DFT results

r2SCAN run on Hf6Pd16AlSi6 (No. 225) finished: D_calc = 11.03 g/cm³, atomisation energy per atom = 5.48 eV atom⁻¹, total density of states (TDOS) at EF = 0.42 per eV per atom
r2SCAN run on SrCaEr6Ir14Si14 (No. 25) finished: ΔEf = -1.10 eV atom⁻¹
r2SCAN+rVV10 run on Mg2SnSiP4 (No. 1), (1-10)-oriented surface finished: surface energy = 0.97 J m⁻²
HSE06 run on BAs3O6 (No. 4) finished: V/N = 18.0 Å³/atom